Simulation summary

InHfSbO6 (space group P-31c, trigonal) / r²SCAN / energy above hull: 107 meV/atom / cohesive energy: 5.46 eV/atom / density: 7.62 g/cm³ / formation energy with spin-orbit coupling: -2.303 eV/atom
Sr8Ga3 (space group P-1, triclinic) / r²SCAN / volume: 38 Å³ per atom